DFT results

RPBE predicts that P diffusion along the Cu(111)/Si-terminated 3C-SiC(111) coincidence interface (commensurate 13:9 interface supercell, rotated 13.9°, SiC strained -1.4%/-1.4%) (remark: the same calculation in r2SCAN missed its lab check; an idealized interface; may depend on the cell's width) has a change in diffusion activation energy from bulk to boundary (direction of lowest activation energy) of 0.65 eV and a lowest grain-boundary diffusion activation energy relative to bulk, including the segregation energy of -0.17 eV.

DFT-PBEsol predicts that Cl diffusion along the Σ5 (210)[001] symmetric tilt grain boundary in fcc Cu (remark: the same calculation in r2SCAN missed its lab check; may depend on the cell's width) has a change in diffusion activation energy from bulk to boundary (direction of lowest activation energy) of -0.70 eV and a lowest grain-boundary diffusion activation energy relative to bulk, including the segregation energy of -1.85 eV.

RPBE predicts that Hf diffusion along the coincidence interface of Cu(111) with Ti-terminated TiN(111) (matched at 4:3 surface cells, rotated by 30°, TiN strained by -2.4% and -2.4%) (remark: the same calculation in r2SCAN missed its lab check; an idealized interface; may depend on the cell's width) has a change in diffusion activation energy from bulk to boundary (direction of lowest activation energy) of -0.34 eV and a lowest grain-boundary diffusion activation energy relative to bulk, including the segregation energy of -0.47 eV.

DFT-PBEsol predicts that grain-boundary diffusion of O in the Σ9 (114)[1-10] symmetric tilt boundary of bcc Mo (remark: the same calculation in r2SCAN missed its lab check; the path in the bulk is nearly flat, and its top is unsure) has a change in diffusion activation energy from bulk to boundary (direction of lowest activation energy) of 0.78 eV.

DFT-r2SCAN predicts that Ta diffusion along the Σ13 (31-40)[0001] symmetric tilt grain boundary in hcp Ru (remark: this method missed its lab check; may depend on the cell's width) has a change in diffusion activation energy from bulk to boundary (direction of lowest activation energy) of -1.89 eV and a lowest grain-boundary diffusion activation energy relative to bulk, including the segregation energy of -2.78 eV.